Calculated properties

r2SCAN run on WMoS4, sheet finished: E_vac − E_VBM = 5.99 eV